DFT results

With r²SCAN+rVV10, we obtain for monoclinic Rb3CaCe2Se6 (rubidium calcium cerium selenide) (space group C2/m) a largest local spin moment inside an integration sphere of 0.59 Bohr magnetons.

Calculations on tetragonal CoAt2 (space group I-42d) with r²SCAN+rVV10 yield a largest local spin moment inside an integration sphere of 2.38 Bohr magnetons, a mean spin splitting ⟨ΔEs⟩ of the filled bands (topmost 1 eV) of 0.028 eV, an average spin splitting in the lowest 1 eV of unoccupied states of 0.012 eV and an altermagnetic stabilisation energy, min E_other − min EAM of 12 meV per magnetic atom.

With r2SCAN, we obtain for tetragonal NbV5Ru4 intermetallic (space group P4/mmm) a largest local spin moment inside an integration sphere of 0.89 Bohr magnetons.

Calculations on BiGaRuO6 (space group P42nm) with r2SCAN yield a largest local spin moment inside an integration sphere of 1.15 Bohr magnetons and an altermagnetic stabilisation energy, min E_other − min EAM of -18 meV per magnetic atom.